r2SCAN predicts that Fe$_{3}$Ga$_{4}$ in C2/m has a bulk resistivity times mean free path, ρ$_{0λ}$ of 44.5 10⁻¹⁶ Ω m², a ρλ figure of merit along the optimum axis of 37.7 10⁻¹⁶ Ω m², a resistivity scaling figure of merit ρ$_{0}$ × λ (worst axis) of 57.4 10⁻¹⁶ Ω m² and a degree of current spin polarization (negative when minority-spin dominated) of 0.00 %.
r2SCAN predicts that HgBi2 in P-3m1 has a bulk resistivity times mean free path, ρ$_{0λ}$ of 32.1 10⁻¹⁶ Ω m², a ρλ figure of merit along the optimum axis of 27.7 10⁻¹⁶ Ω m², a resistivity scaling figure of merit ρ$_{0}$ × λ (worst axis) of 34.9 10⁻¹⁶ Ω m² and a degree of current spin polarization (negative when minority-spin dominated) of 0.00 %.
r2SCAN predicts that GeSb$_{3}$Se$_{6}$ in R3 has a bulk resistivity times mean free path, ρ$_{0λ}$ of 61.8 10⁻¹⁶ Ω m², a ρλ figure of merit along the optimum axis of 51.2 10⁻¹⁶ Ω m², a resistivity scaling figure of merit ρ$_{0}$ × λ (worst axis) of 105.7 10⁻¹⁶ Ω m² and a degree of current spin polarization (negative when minority-spin dominated) of 0.00 %.
r2SCAN predicts that Y$_{2}$MgPd$_{2}$ in P4/mbm has a bulk resistivity times mean free path, ρ$_{0λ}$ of 15.6 10⁻¹⁶ Ω m², a ρλ figure of merit along the optimum axis of 14.8 10⁻¹⁶ Ω m², a resistivity scaling figure of merit ρ$_{0}$ × λ (worst axis) of 17.4 10⁻¹⁶ Ω m² and a degree of current spin polarization (negative when minority-spin dominated) of 0.00 %.
r2SCAN predicts that BaPb in Cmcm has a bulk resistivity times mean free path, ρ$_{0λ}$ of 61.1 10⁻¹⁶ Ω m², a ρλ figure of merit along the optimum axis of 39.4 10⁻¹⁶ Ω m², a resistivity scaling figure of merit ρ$_{0}$ × λ (worst axis) of 180.6 10⁻¹⁶ Ω m² and a degree of current spin polarization (negative when minority-spin dominated) of 0.00 %.
r2SCAN gives Hf$_{4}$InC$_{2}$ in Cmcm a bulk resistivity times mean free path, ρ$_{0λ}$ of 18.2 10⁻¹⁶ Ω m², a ρλ figure of merit along the optimum axis of 11.4 10⁻¹⁶ Ω m², a resistivity scaling figure of merit ρ$_{0}$ × λ (worst axis) of 26.5 10⁻¹⁶ Ω m² and a degree of current spin polarization (negative when minority-spin dominated) of 0.00 %.
r2SCAN gives Ti$_{2}$TlC MAX phase a bulk resistivity times mean free path, ρ$_{0λ}$ of 20.9 10⁻¹⁶ Ω m², a ρλ figure of merit along the optimum axis of 15.2 10⁻¹⁶ Ω m², a resistivity scaling figure of merit ρ$_{0}$ × λ (worst axis) of 83.7 10⁻¹⁶ Ω m² and a degree of current spin polarization (negative when minority-spin dominated) of 0.00 %.
r2SCAN gives Sr$_{2}$AgAl$_{3}$ in Cm a bulk resistivity times mean free path, ρ$_{0λ}$ of 20.0 10⁻¹⁶ Ω m², a ρλ figure of merit along the optimum axis of 13.9 10⁻¹⁶ Ω m², a resistivity scaling figure of merit ρ$_{0}$ × λ (worst axis) of 36.3 10⁻¹⁶ Ω m² and a degree of current spin polarization (negative when minority-spin dominated) of 0.00 %.